Computed values

Interstitial C next to a vacancy of Nb in Nb (Im-3m) was studied in DFT (PBEsol) (remark: not checked against measurements), where its defect formation energy relative to the lowest-energy C site equals 2.88 eV.
A complex of a C interstitial and a vacancy on the Ru sublattice in Ru$_{2}$Al$_{3}$ (I4/mmm) was studied in r2SCAN meta-GGA (remark: not checked against measurements; a lower pair with a displaced host atom isn't counted; only metastable, as the same atoms are lower as a pair), where its formation energy above that of the most favorable C site, at the Ru-rich extreme where the formation energy of a native defect falls to zero equals 3.60 eV, its formation energy above that of the most favorable C site, at the Al-rich extreme where the formation energy of a native defect falls to zero equals 0.87 eV and its defect formation energy relative to the lowest-energy C site, with chemical potentials halfway between their extremes equals 1.93 eV.
A complex of a C interstitial and an Ag vacancy in Ag (elemental silver) (Fm$\bar{3}$m) was studied in r2SCAN meta-GGA (remark: not checked against measurements), where its defect formation energy relative to the lowest-energy C site equals 0.82 eV.
Within r2SCAN meta-GGA, the rearranged defect that started as C on the Mo site in Al$_{5}$Mo (R$\bar{3}$c) (remark: not checked against measurements; a host atom left its site as it relaxed) is found to have a formation energy above that of the most favorable C site, at the Al-rich extreme where the formation energy of a native defect falls to zero of 0.00 eV, a formation energy above that of the most favorable C site, at the Mo-rich extreme where the formation energy of a native defect falls to zero of 2.55 eV and a defect formation energy relative to the lowest-energy C site, with chemical potentials halfway between their extremes of 1.18 eV.